Computed values

ZrSiC2 (space group R3m), +2.25% uniaxial strain parallel to [0001] / GGA-PBEsol / computed energy band gap: 0.87 eV
wurtzite Si0.5Ge0.5 (space group P6_3mc), +3.6% biaxial (0001) strain at constant perpendicular cell length / GGA-PBE / computed energy band gap: 0.00 eV [lab value: Si0.5Ge0.5 (alloy, amorphous): optical gap = 1.43 eV (film, hydrogenated a-Si,Ge:H, about 50 at.% Ge, magnetron sputtered, Tauc plot)]
titanium orthosilicate (TiSiO4) (space group I-4m2) / GW (G0W0 from PBE) / computed energy band gap: 4.08 eV
B3 zinc oxide, -1.5% uniaxial strain parallel to [111] / PBE0 / computed energy band gap: 3.07 eV [lab value: unstrained ZnO (zinc blende, F-43m): band gap = 3.27 eV]